Relaxed structures from a DFT study of interstitial Zn near the interface of amorphous HfO2 on amorphous In3GaZn2O8

They can include metastable forms and reference structures, such as a clean host or a free molecule. Learned potentials proposed many of the starting structures, and made any amorphous part.

A periodic cell (Ga10Hf40In30O160Zn21, charge +2), relaxed in r2SCAN:
261
Lattice="11 0 0 0 11 0 0 0 26.6804" pbc="T T T"
In 1.762 9.132 0.084
O 4.038 5.594 0.209
O 5.076 10.897 0.495
O 3.522 8.191 0.689
Ga 0.685 3.895 0.807
O 0.83 7.26 0.75
In 9.52 1.777 0.905
O 10.382 5.247 0.934
Zn 5.133 1.755 1.13
O 6.978 5.367 1.5
O 7.38 9.592 1.521
O 9.006 7.358 1.566
Zn 6.988 7.477 1.551
In 9.549 9.446 1.773
O 0.676 9.913 1.751
In 1.828 0.772 1.913
O 0.542 2.411 1.896
O 1.891 4.927 1.937
In 4.813 9.447 1.965
In 3.718 6.448 2.134
O 3.537 2.042 2.339
Zn 7.196 0.339 2.396
In 8.879 5.218 2.413
Ga 0.736 6.343 2.428
O 9.216 0.398 2.501
O 6.456 2.248 2.512
Zn 5.987 4.082 2.525
O 9.15 3.145 2.771
O 5.376 7.571 2.798
O 3.046 10.325 2.923
O 2.114 7.263 3.247
Zn 3.038 3.672 3.257
O 4.577 4.948 3.438
O 5.706 10.662 3.546
O 10.485 5.958 3.682
In 1.482 9.148 3.716
Zn 4.142 0.782 3.84
O 10.248 9.064 3.872
Zn 7.773 2.408 4.011
In 10.991 3.212 4.012
O 0.679 1.133 4.257
O 7.865 5.586 4.261
In 9.896 0.052 4.575
O 1.841 3.906 4.712
In 5.755 6.558 4.708
In 9.228 7.365 4.709
O 7.273 8.089 4.809
O 7.955 0.64 4.94
In 6.59 9.907 5.341
O 3.455 1.297 5.495
O 9.774 3.592 5.626
O 3.802 6.867 5.647
O 7.034 3.061 5.698
O 1.813 9.24 5.76
Ga 8.071 4.612 5.882
In 2.584 5.196 6.196
In 1.514 1.049 6.258
O 4.705 9.663 6.321
O 6.31 5.491 6.386
Ga 3.325 8.414 6.532
O 10.625 10.982 6.547
O 9.871 7.925 6.578
Ga 4.235 0.369 6.914
Zn 5.478 3.553 6.895
In 7.594 1.387 7.003
Zn 0.317 9.118 7.027
O 7.43 10.311 7.208
O 5.532 1.537 7.414
O 8.832 5.279 7.442
O 0.992 5.492 7.441
O 3.805 4.211 7.499
In 10.572 3.931 7.671
O 2.711 0.234 7.903
O 0.844 2.208 7.917
Ga 9.134 7.015 7.962
O 9.07 2.3 8.079
Zn 6.337 6.035 8.204
O 2.812 8.053 8.263
In 10.29 0.546 8.584
O 6.316 4.053 8.8
O 7.525 7.516 8.758
O 0.486 9.738 8.881
Zn 1.457 6.676 8.959
In 7.01 9.63 9.105
O 10.422 6.992 9.286
Zn 5.394 1.274 9.438
Zn 2.111 1.91 9.369
In 2.622 9.756 9.544
In 4.29 4.433 9.567
O 4.958 10.341 9.595
O 7.272 1.184 9.674
O 9.037 10.003 9.73
In 8.004 3.342 9.754
O 10.039 4.216 9.797
O 5.257 6.399 9.846
O 3.967 2.413 9.885
O 2.627 5.624 10.232
Ga 10.505 8.771 10.27
O 10.414 1.179 10.529
O 1.341 8.003 10.719
O 2.305 0.429 10.752
Ga 9.799 5.886 10.781
In 6.997 7.039 11.032
In 3.738 7.177 11.11
In 8.499 0.544 11.24
O 1.645 2.937 11.2
O 8.001 5.237 11.161
O 6.641 9.069 11.177
O 9.166 7.639 11.33
In 10.594 3.014 11.587
O 3.537 9.136 11.619
Ga 5.143 10.1 11.575
Zn 0.748 0.37 11.846
O 8.481 2.667 11.766
In 3.556 1.895 11.938
O 4.053 4.061 12.079
In 2.025 4.772 12.109
O 10.796 9.68 12.081
O 5.437 0.868 12.223
O 10.867 5.223 12.18
O 5.378 6.766 12.556
In 1.35 8.355 12.797
Zn 8.06 4.197 12.896
O 8.053 10.682 13.033
In 9.12 8.785 13.096
O 10.83 1.506 13.162
Ga 4.987 5.091 13.244
O 2.58 6.587 13.203
O 2.635 0.994 13.609
O 5.208 9.842 13.693
O 6.405 4.093 13.786
O 10.71 7.506 13.877
O 1.241 3.936 13.971
Zn 5.859 8.033 14.029
O 7.711 7.676 14.051
Hf 6.368 0.403 14.207
O 9.204 4.595 14.404
Hf 10.979 5.593 14.366
Zn 3.393 10.358 14.376
Zn 9.788 0.73 14.673
Hf 1.192 2.039 14.689
O 2.233 8.775 14.705
O 4.329 5.291 14.99
O 5.207 1.933 15.079
Hf 3.158 6.976 15.326
O 8.096 0.406 15.384
O 0.511 10.977 15.391
Zn 8.281 6.72 15.558
O 10.432 2.43 15.68
Hf 5.83 3.896 15.747
O 4.886 7.996 15.719
O 1.494 5.928 15.835
O 2.47 2.372 16.245
O 5.861 10.766 16.197
O 9.992 5.956 16.254
O 7.494 2.793 16.354
Hf 9.246 3.871 16.412
O 6.969 5.437 16.375
O 3.157 10.684 16.363
Hf 1.349 9.746 16.657
Hf 4.35 1.228 16.819
O 7.636 7.951 17.046
Hf 7.817 0.911 17.294
O 2.518 7.82 17.308
O 10.817 8.281 17.328
Hf 5.837 8.966 17.268
O 4.672 3.433 17.352
O 0.134 4.123 17.595
Hf 0.606 6.394 17.629
O 9.545 10.688 17.636
Hf 2 3.299 17.924
O 8.628 4.64 18.219
O 5.954 1.3 18.288
O 9.214 2.057 18.299
Hf 7.061 6.011 18.339
Hf 9.067 8.819 18.3
O 5.292 7.323 18.398
O 7.274 10.07 18.508
O 1.359 10.619 18.508
O 3.37 1.874 18.684
O 2.19 5.192 18.718
O 4.618 9.811 18.761
O 0.862 2.108 19.09
Hf 3.498 8.088 19.177
Hf 10.48 0.539 19.265
Hf 5.209 2.993 19.399
Hf 10.042 3.67 19.427
O 6.07 4.757 19.423
O 10.657 5.871 19.507
O 8.322 7.194 19.466
O 1.452 7.723 19.748
O 10.107 9.433 19.92
Hf 2.589 0.571 20.064
Hf 6.207 10.982 20.145
O 6.774 2.235 20.503
Hf 1.511 5.78 20.606
O 3.682 6.671 20.617
O 9.858 1.957 20.742
O 4.536 1.057 20.768
O 8.709 4.473 20.767
O 2.942 9.609 20.753
O 0.717 0.144 21.002
O 0.519 4.004 21.012
O 4.268 3.716 21.094
Hf 9.251 6.359 21.113
O 7.943 10.864 21.064
Hf 0.701 9.078 21.187
O 2.307 1.937 21.632
O 5.782 9.607 21.681
Hf 7.435 3.413 21.938
O 0.058 7.011 21.857
Hf 0.366 2.151 22.037
Hf 4.397 5.534 22.134
O 7.964 7.625 22.062
O 6.408 5.16 22.379
O 2.267 5.73 22.504
Hf 4.09 2.183 22.597
Hf 4.009 9.211 22.64
Hf 7.949 9.599 22.553
O 10.056 9.406 22.737
O 1.95 8.646 22.837
O 8.897 5.451 23.095
O 3.923 0.136 23.181
O 6.098 2.344 23.232
O 8.721 2.686 23.35
O 4.872 7.311 23.283
O 3.994 4.107 23.562
O 0.564 0.683 23.703
Hf 7.234 6.591 23.735
Hf 1.201 6.97 23.68
O 0.35 3.238 23.782
O 8.467 10.946 24.202
O 7.195 8.598 24.301
Hf 9.669 4.218 24.546
Hf 10.354 10.264 24.594
O 3.219 2.007 24.675
Hf 7.37 1.761 24.765
O 3.889 9.216 24.832
O 6.066 0.147 24.871
O 10.985 5.866 24.968
O 2.693 6.697 24.976
O 5.755 5.662 25.051
Hf 1.093 1.892 25.232
O 0.44 8.523 25.167
Hf 4.101 0.173 25.27
Hf 4.049 3.973 25.507
O 8.409 6.202 25.48
Hf 4.561 7.341 25.53
O 8.083 3.484 25.654
Hf 7.192 9.85 26.059
O 10.779 0.544 26.157
O 5.441 2.768 26.176
O 10.574 3.049 26.178
O 2.076 3.748 26.175
O 9.216 9.131 26.21
Zn 7.003 4.899 26.34
Hf 9.987 7.114 26.35
O 2.344 0.258 26.474
Zn 1.967 5.854 26.51
O 6.064 8.17 26.614
O 7.846 0.874 26.654

A periodic cell (Ga10Hf40In30O160Zn21, charge +2), relaxed in r2SCAN:
261
Lattice="11 0 0 0 11 0 0 0 26.6804" pbc="T T T"
O 7.837 0.896 0.033
In 1.697 9.189 0.161
O 4.317 5.434 0.357
O 4.987 10.909 0.527
O 10.439 5.439 0.782
O 3.406 8.11 0.752
In 9.632 1.86 0.891
O 0.389 7.752 1.015
Zn 5.139 1.743 1.114
Ga 2.192 3.442 1.454
O 6.997 5.284 1.482
Zn 6.922 7.381 1.485
O 7.351 9.569 1.455
O 8.856 7.336 1.621
O 1.937 5.198 1.653
In 9.574 9.389 1.75
O 0.7 2.498 1.94
In 4.882 9.347 1.881
O 0.696 10.067 1.908
Zn 7.228 0.376 2.189
In 1.851 0.744 2.175
O 3.453 2.328 2.229
In 3.665 6.341 2.173
In 8.921 5.181 2.276
Ga 0.632 6.387 2.259
O 9.252 0.388 2.442
O 6.392 2.231 2.53
Zn 5.936 4.089 2.476
O 9.196 3.127 2.73
O 5.352 7.461 2.787
O 3.116 10.223 2.978
O 2.028 7.142 3.299
O 5.84 10.542 3.474
O 4.612 4.819 3.63
O 10.536 5.784 3.609
In 1.452 9.031 3.686
Zn 7.781 2.386 3.935
O 10.218 9.031 3.864
In 0.05 3.414 3.964
Zn 3.605 3.156 4.169
O 7.933 5.565 4.214
Zn 4.212 0.119 4.253
O 0.77 1.205 4.254
In 9.973 0.093 4.478
In 9.252 7.292 4.641
O 1.937 3.943 4.741
In 5.792 6.521 4.691
O 8.033 0.656 4.93
O 7.299 8.025 4.882
In 6.749 9.899 5.288
O 3.568 1.519 5.365
O 7.089 3.08 5.641
O 9.857 3.614 5.631
O 3.864 6.999 5.648
O 1.819 9.335 5.71
Ga 8.148 4.614 5.837
O 4.647 9.921 6.06
In 1.51 1.137 6.243
In 2.606 5.355 6.168
O 6.372 5.502 6.386
O 10.624 0.053 6.506
O 9.912 7.927 6.51
Ga 3.35 8.559 6.484
Ga 4.308 0.559 6.947
In 7.656 1.433 6.946
Zn 5.561 3.663 6.893
Zn 0.299 9.182 6.97
O 7.37 10.373 7.204
O 5.603 1.675 7.445
O 3.834 4.285 7.432
O 8.871 5.315 7.412
O 1.031 5.579 7.444
In 10.614 3.999 7.67
O 2.741 0.315 7.791
O 0.872 2.268 7.92
Ga 9.165 7.06 7.918
O 9.091 2.344 8.075
Zn 6.393 6.094 8.193
O 2.875 8.16 8.215
In 10.316 0.596 8.574
O 7.565 7.579 8.732
O 6.348 4.114 8.81
O 0.518 9.79 8.833
Zn 1.49 6.765 8.961
In 7.04 9.697 9.115
O 10.43 7.045 9.267
Zn 2.095 2.013 9.403
Zn 5.443 1.359 9.492
In 4.303 4.498 9.516
In 2.652 9.823 9.515
O 4.96 10.421 9.552
O 7.31 1.196 9.692
In 8.038 3.378 9.746
O 9.075 10.049 9.716
O 10.069 4.26 9.79
O 5.284 6.455 9.825
O 3.979 2.481 9.869
O 2.655 5.68 10.221
Ga 10.527 8.817 10.247
O 10.452 1.229 10.523
O 2.32 0.488 10.712
O 1.348 8.052 10.686
Ga 9.819 5.932 10.768
In 7.023 7.079 11.019
In 3.783 7.212 11.124
O 6.629 9.107 11.147
O 1.657 2.987 11.2
O 8.026 5.277 11.154
In 8.553 0.585 11.258
O 9.177 7.685 11.323
In 10.608 3.06 11.609
O 3.545 9.181 11.577
Ga 5.145 10.149 11.561
O 8.5 2.71 11.758
Zn 0.785 0.408 11.855
In 3.571 1.949 11.941
O 4.057 4.1 12.09
In 2.04 4.822 12.106
O 10.821 9.716 12.073
O 5.437 0.907 12.207
O 10.883 5.267 12.172
O 5.414 6.789 12.554
In 1.359 8.374 12.784
Zn 8.059 4.235 12.892
O 8.059 10.701 13.025
In 9.144 8.812 13.103
O 10.824 1.527 13.161
O 2.616 6.628 13.18
Ga 5.001 5.12 13.256
O 2.614 1.009 13.577
O 5.204 9.87 13.675
O 6.407 4.102 13.787
O 10.724 7.526 13.871
O 1.235 3.957 13.959
Zn 5.872 8.067 14.032
O 7.727 7.716 14.066
Hf 6.375 0.415 14.223
O 9.206 4.61 14.401
Hf 10.975 5.61 14.377
Zn 3.387 10.387 14.376
Zn 9.791 0.744 14.687
Hf 1.188 2.061 14.697
O 2.24 8.789 14.697
O 4.335 5.312 14.998
O 5.202 1.933 15.076
Hf 3.16 6.997 15.338
O 8.101 0.394 15.393
O 0.512 10.99 15.393
Zn 8.275 6.733 15.567
O 10.428 2.448 15.676
O 4.892 8.011 15.715
Hf 5.833 3.894 15.755
O 1.488 5.949 15.835
O 2.465 2.386 16.249
O 5.861 10.765 16.199
O 9.987 5.959 16.263
O 7.494 2.782 16.353
Hf 9.235 3.883 16.425
O 6.989 5.423 16.381
O 3.148 10.697 16.357
Hf 1.344 9.747 16.661
Hf 4.355 1.228 16.833
O 7.628 7.933 17.07
Hf 7.82 0.901 17.311
O 2.518 7.826 17.312
O 10.815 8.273 17.342
Hf 5.829 8.96 17.286
O 4.68 3.416 17.353
O 0.131 4.122 17.603
Hf 0.603 6.383 17.653
O 9.541 10.672 17.652
Hf 1.999 3.29 17.946
O 8.625 4.628 18.236
O 5.96 1.286 18.302
O 9.209 2.044 18.313
Hf 9.065 8.801 18.322
Hf 7.067 6.005 18.356
O 5.283 7.319 18.405
O 7.268 10.053 18.516
O 1.363 10.603 18.507
O 3.373 1.856 18.69
O 2.178 5.191 18.728
O 4.596 9.806 18.762
O 0.856 2.09 19.082
Hf 3.483 8.069 19.194
Hf 10.485 0.523 19.281
Hf 5.214 2.984 19.42
Hf 10.045 3.652 19.448
O 6.048 4.759 19.418
O 10.647 5.853 19.537
O 8.325 7.174 19.497
O 1.427 7.704 19.76
O 10.097 9.42 19.939
Hf 2.603 0.529 20.067
Hf 6.193 10.947 20.158
O 6.771 2.254 20.529
Hf 1.492 5.763 20.638
O 3.658 6.651 20.629
O 4.54 1.017 20.779
O 9.879 1.929 20.756
O 8.715 4.441 20.788
O 2.941 9.565 20.765
O 0.728 0.104 21.008
O 0.536 3.973 21.016
O 4.234 3.68 21.088
O 7.918 10.86 21.088
Hf 9.236 6.329 21.169
Hf 0.676 9.044 21.217
O 2.315 1.884 21.631
O 5.769 9.54 21.66
O 0.047 6.968 21.921
Hf 7.432 3.41 21.983
Hf 0.388 2.11 22.063
Hf 4.372 5.479 22.131
O 7.956 7.605 22.092
O 6.37 5.151 22.36
O 2.263 5.713 22.535
Hf 4.085 2.127 22.627
Hf 3.998 9.149 22.646
Hf 7.931 9.584 22.569
O 10.033 9.399 22.746
O 1.945 8.599 22.846
O 8.799 5.388 23.134
O 3.949 0.052 23.186
O 6.092 2.334 23.25
O 4.764 7.265 23.34
O 8.723 2.616 23.37
O 3.96 4.058 23.551
O 0.533 0.665 23.732
O 0.416 3.234 23.776
Hf 7.156 6.589 23.752
Hf 1.266 6.944 23.755
O 8.423 10.916 24.243
O 7.126 8.605 24.286
Hf 9.671 4.1 24.528
O 3.218 1.919 24.62
Hf 10.331 10.246 24.609
Hf 7.317 1.752 24.828
O 6.013 0.131 24.917
O 10.864 5.874 24.892
O 3.743 9.13 24.897
O 5.667 5.617 25.006
O 2.546 6.343 25.232
O 0.445 8.505 25.171
Hf 4.032 0.112 25.284
Hf 1.079 1.854 25.303
Hf 4.145 4.005 25.503
O 8.248 6.323 25.514
Hf 4.385 7.236 25.628
O 8.06 3.498 25.652
Hf 7.166 9.819 26.035
O 5.485 2.708 26.124
O 10.599 3.054 26.113
O 10.765 0.496 26.194
O 9.181 9.153 26.204
O 2.262 3.506 26.289
Zn 6.955 4.912 26.307
Zn 1.15 5.178 26.31
Hf 9.9 7.145 26.324
O 2.321 0.288 26.544
O 5.935 8.166 26.612

A periodic cell (Ga10Hf40In30O160Zn21, charge +2), relaxed in HSE06:
261
Lattice="11 0 0 0 11 0 0 0 26.6804" pbc="T T T"
In 1.737 9.159 0.104
O 3.997 5.673 0.215
O 5.041 10.97 0.524
O 3.509 8.25 0.68
Ga 0.664 3.907 0.82
O 0.809 7.292 0.752
In 9.555 1.757 0.907
O 10.377 5.271 0.936
Zn 5.111 1.809 1.169
O 7.008 5.375 1.477
Zn 6.975 7.478 1.51
O 7.388 9.637 1.497
O 8.995 7.393 1.553
In 9.54 9.465 1.782
O 0.662 9.946 1.759
In 1.855 0.787 1.886
O 0.552 2.397 1.879
O 1.866 4.947 1.936
In 4.811 9.484 1.956
In 3.712 6.498 2.132
Zn 7.188 0.359 2.417
O 3.518 2.06 2.385
In 8.883 5.237 2.418
Ga 0.727 6.365 2.422
O 9.211 0.414 2.506
O 6.469 2.275 2.54
Zn 5.989 4.113 2.497
O 9.189 3.177 2.792
O 5.374 7.605 2.781
O 3.03 10.34 2.917
Zn 3.027 3.725 3.248
O 2.106 7.3 3.218
O 4.579 4.991 3.406
O 5.692 10.67 3.557
O 10.463 6.031 3.666
In 1.472 9.169 3.711
Zn 4.116 0.783 3.864
O 10.236 9.098 3.876
Zn 7.791 2.432 4.019
In 10.997 3.225 4.041
O 0.645 1.179 4.311
O 7.871 5.613 4.261
In 9.893 0.072 4.587
O 1.832 3.968 4.704
In 5.747 6.579 4.702
In 9.209 7.401 4.707
O 7.255 8.11 4.817
O 7.956 0.647 4.943
In 6.577 9.921 5.35
O 3.427 1.28 5.525
O 9.788 3.643 5.637
O 3.791 6.878 5.646
O 7.057 3.08 5.711
O 1.802 9.242 5.745
Ga 8.076 4.638 5.883
In 2.578 5.211 6.211
In 1.501 1.035 6.288
O 4.695 9.676 6.322
O 6.312 5.515 6.369
Ga 3.315 8.428 6.525
O 9.868 7.911 6.574
O 10.616 10.979 6.559
Ga 4.229 0.372 6.939
Zn 5.494 3.572 6.904
In 7.59 1.402 7
Zn 0.305 9.121 7.025
O 7.406 10.336 7.21
O 5.532 1.549 7.404
O 3.823 4.253 7.498
O 8.822 5.281 7.457
O 1.002 5.476 7.466
In 10.569 3.933 7.675
O 2.708 0.227 7.925
O 0.841 2.208 7.922
Ga 9.142 7.01 7.966
O 9.074 2.291 8.067
Zn 6.349 6.038 8.198
O 2.788 8.078 8.251
In 10.281 0.551 8.591
O 6.323 4.068 8.809
O 7.532 7.526 8.75
O 0.465 9.745 8.887
Zn 1.466 6.681 8.975
In 7.021 9.625 9.099
O 10.42 6.996 9.294
Zn 5.409 1.3 9.435
Zn 2.115 1.909 9.377
In 4.292 4.449 9.558
In 2.597 9.75 9.556
O 5.008 10.368 9.576
O 7.285 1.254 9.698
O 9.023 10.027 9.738
In 8.015 3.357 9.751
O 10.034 4.218 9.793
O 5.261 6.398 9.849
O 3.972 2.438 9.888
O 2.649 5.643 10.253
Ga 10.498 8.781 10.277
O 10.413 1.183 10.532
O 1.327 8.027 10.727
O 2.313 0.429 10.758
Ga 9.803 5.891 10.784
In 6.998 7.037 11.011
In 3.768 7.169 11.139
In 8.498 0.576 11.238
O 1.648 2.948 11.199
O 8.011 5.256 11.161
O 6.637 9.052 11.162
O 9.167 7.65 11.325
Ga 5.158 10.11 11.544
In 10.606 3.018 11.575
O 3.566 9.133 11.556
Zn 0.746 0.376 11.847
O 8.509 2.692 11.766
In 3.563 1.903 11.929
O 4.047 4.061 12.1
In 2.034 4.774 12.11
O 10.797 9.683 12.096
O 5.431 0.869 12.212
O 10.879 5.222 12.172
O 5.401 6.756 12.559
In 1.329 8.334 12.799
Zn 8.063 4.205 12.899
O 8.044 10.689 13.008
In 9.115 8.796 13.078
O 10.853 1.528 13.165
O 2.605 6.602 13.186
Ga 4.986 5.091 13.254
O 2.658 1.018 13.603
O 5.209 9.856 13.681
O 6.406 4.1 13.788
O 10.702 7.498 13.861
O 1.262 3.958 13.969
Zn 5.872 8.05 14.016
O 7.73 7.735 14.085
Hf 6.378 0.406 14.194
O 9.208 4.612 14.41
Hf 10.985 5.593 14.362
Zn 3.397 10.37 14.37
Zn 9.817 0.766 14.695
Hf 1.219 2.055 14.681
O 2.233 8.784 14.688
O 4.345 5.309 14.999
O 5.233 1.939 15.084
Hf 3.171 6.996 15.324
O 0.542 0.007 15.404
O 8.109 0.433 15.367
Zn 8.294 6.734 15.562
O 10.463 2.466 15.671
Hf 5.85 3.906 15.749
O 4.897 8.011 15.714
O 1.503 5.954 15.824
O 2.492 2.382 16.245
O 5.886 10.777 16.196
O 10.011 5.962 16.251
O 7.511 2.807 16.359
Hf 9.26 3.883 16.419
O 6.991 5.442 16.382
O 3.179 10.693 16.361
Hf 1.373 9.763 16.66
Hf 4.37 1.243 16.817
O 7.651 7.953 17.065
Hf 7.83 0.92 17.282
O 4.696 3.432 17.349
O 2.536 7.838 17.303
O 10.832 8.294 17.33
Hf 5.853 8.975 17.265
O 0.153 4.138 17.597
Hf 0.615 6.4 17.619
O 9.552 10.702 17.633
Hf 2.017 3.311 17.918
O 8.652 4.659 18.22
O 5.972 1.307 18.291
O 9.244 2.073 18.276
Hf 7.083 6.025 18.342
Hf 9.083 8.836 18.304
O 5.31 7.332 18.393
O 7.288 10.082 18.498
O 1.377 10.638 18.506
O 3.393 1.895 18.685
O 2.199 5.205 18.706
O 4.646 9.808 18.766
O 0.894 2.123 19.089
Hf 3.518 8.091 19.176
Hf 10.505 0.558 19.251
Hf 5.23 3.002 19.401
Hf 10.063 3.684 19.423
O 6.094 4.762 19.412
O 10.678 5.886 19.508
O 8.345 7.21 19.473
O 1.477 7.738 19.748
O 10.132 9.46 19.911
Hf 2.603 0.602 20.069
Hf 6.214 10.988 20.138
O 6.787 2.25 20.509
Hf 1.527 5.797 20.598
O 3.691 6.666 20.605
O 9.889 1.967 20.717
O 2.957 9.631 20.748
O 4.55 1.072 20.768
O 8.727 4.486 20.762
O 0.739 0.167 20.994
O 0.532 4.017 21.008
O 4.309 3.727 21.105
Hf 9.27 6.369 21.113
O 7.948 10.861 21.052
Hf 0.725 9.098 21.174
O 2.328 1.956 21.65
O 5.796 9.624 21.686
O 0.079 7.025 21.848
Hf 7.441 3.446 21.93
Hf 0.379 2.17 22.031
Hf 4.404 5.554 22.146
O 7.981 7.626 22.066
O 6.417 5.187 22.392
O 2.276 5.745 22.494
Hf 7.967 9.592 22.532
Hf 4.12 2.206 22.607
Hf 4.022 9.243 22.639
O 10.081 9.412 22.728
O 1.965 8.663 22.825
O 8.906 5.463 23.085
O 3.944 0.169 23.197
O 6.136 2.361 23.242
O 8.773 2.695 23.292
O 4.866 7.343 23.271
O 4.015 4.117 23.561
O 0.584 0.706 23.699
Hf 7.244 6.603 23.75
Hf 1.214 6.992 23.669
O 0.366 3.254 23.785
O 8.493 10.941 24.171
O 7.219 8.618 24.295
Hf 9.679 4.244 24.534
Hf 10.39 10.27 24.575
Hf 7.462 1.737 24.697
O 3.259 2.039 24.73
O 3.896 9.241 24.816
O 6.081 0.2 24.907
O 2.71 6.676 24.948
O 10.994 5.895 24.967
O 5.748 5.726 25.061
Hf 1.096 1.921 25.23
O 0.47 8.547 25.161
Hf 4.106 0.184 25.284
Hf 3.996 4.049 25.521
O 8.418 6.195 25.471
Hf 4.55 7.381 25.531
O 8.072 3.49 25.564
Hf 7.227 9.874 26.049
O 10.792 0.562 26.133
O 10.558 3.062 26.181
O 2.042 3.789 26.179
O 9.241 9.15 26.2
Zn 6.919 4.795 26.334
Hf 9.969 7.123 26.349
O 5.404 3.016 26.368
O 2.337 0.261 26.469
Zn 1.926 5.903 26.5
O 7.897 0.904 26.612
O 6.054 8.233 26.604
